Simulation summary

Mg8GeSb [Pmmm] was studied in vdW-DF-cx, where its ρ_calc equals 2.70 g/cm³, its ΔE vs. competing phases equals 88 meV per atom and its total density of states (TDOS) at EF equals 0.33 per eV per atom.